| formula | space group | system | theory | remark | computed band gap [eV] | measured |
|---|---|---|---|---|---|---|
| MgZnO2 | P-4m2 | -2% biaxial strain in the (001) plane | GW (G0W0 from PBE) | - | 3.61 | Mg0.5Zn0.5O (alloy): band gap = 4.5 eV (film) |
| SrPbZr2O6 | Pmm2 | -3.6% uniaxial strain along [010] | PBE | - | 3.59 | - |
| Al4TeSe2S | P3m1 | on the lattice of Ga4TeSe2S | r2SCAN+rVV10 | - | 0.98 | - |
| LaBi3O8 | Cm | +4.5% biaxial strain in the (100) plane, other dimensions held | HSE06@PBE | - | 1.60 | - |
| VWMoSi6 | Fmm2 | +4.5% shear strain between [100] and [010] | r2SCAN | - | 0.00 | - |
| K3RbF4 | Cmmm | - | LDA | - | 5.43 | - |
| Zn4GeSi3P8 | P-4 | - | PBE | - | 1.38 | - |
| tetragonal Ru2Si3 | P-4c2 | +1.5% biaxial strain in the (001) plane, other dimensions held | PBEsol | - | 0.32 | unstrained Ru2Si3 (tetragonal, P-4c2): band gap = 0.44 eV (high-temperature phase, above 1200 K, high-temperature resistivity) |
| Al6P5N | P31m | +2.4% biaxial strain in the (0001) plane, other dimensions held | HSE06@PBE | - | 2.26 | - |
| InGaAl4Sb6 | P3m1 | +1.6% biaxial strain in the (0001) plane, other dimensions held | r2SCAN+D3(BJ) | - | 0.36 | - |
| Li2TaNbO6 | C2 | - | r2SCAN | - | 4.20 | - |
| Co6TiSiGe5 | P6mm | +1.5% uniaxial strain along [0001], other dimensions held | PBEsol | - | 0.00 | - |
| CsInTe3 | P21/c | - | HSE06@PBE | - | 1.80 | - |
| Cu2InGaO4 | P-3m1 | +2.4% biaxial strain in the (0001) plane | HSE06 | - | 1.56 | - |
| lithium zirconium nitride | P-3m1 | - | HSE06 | - | 2.77 | - |
| GaSe | - | sheet | HSE06@PBE | - | 2.79 | - |
| FeB-type titanium monosilicide | - | +1% biaxial strain in the (100) plane | LDA | - | 0.00 | unstrained TiSi (Pnma): band gap = 0 eV (metallic, no gap) |
| Zn5S4Te | R3m | - | PBE | doubtful: the gap is so narrow that the bands may be crossed or inverted | 0.08 | - |
| YNbO4 | P-4m2 | - | GW (G0W0 from LDA) | - | 2.93 | YNbO4 (C2/c): band gap = 4.1 eV |
| LiC | Immm | +3% biaxial strain in the (010) plane, other dimensions held | PBEsol | - | 3.24 | - |
| half-Heusler ScAuSn | F-43m | +1.5% uniaxial strain along [001] | GW (G0W0 from PBE) | doubtful: the gap is so narrow that the bands may be crossed or inverted | 0.08 | - |
| CoTiF6 | Fm-3m | -4.5% biaxial strain in the (001) plane | SCAN | not the ground state | 0.98 | - |
| LaYAl2O6 | P-3m1 | - | optB88-vdW | - | 3.43 | - |
| PdNi3GeSi | Pmma | at 1.5 GPa | revPBE | - | 0.00 | - |
| BaHI | P4/nmm | +3.38% shear strain between [100] and [001] | r2SCAN | - | 3.03 | - |
| iron monoboride | I41/amd | - | PBE | - | 0.00 | FeB (Pnma): band gap = 0 eV (a metal, no gap) |
| Sc2O3 | R-3c | +2% uniaxial strain along [0001], other dimensions held | revTPSS | - | 4.38 | unstrained Sc2O3 (cubic, Ia-3): band gap = 6.0 eV |
| Ti5Nb | Pmm2 | -2% biaxial strain in the (001) plane | PBEsol | - | 0.00 | - |
| Hf2Si4C5 | R-3m | - | optB88-vdW | - | 0.00 | - |
| ZrSnSSe3 | P3m1 | +2% biaxial strain in the (0001) plane, other dimensions held | LDA | - | 0.25 | - |
| MnCd3 | P4/mmm | - | PBE | - | 0.00 | - |
| GeSb2Se4 | - | sheet | HSE06@PBE | - | 0.49 | - |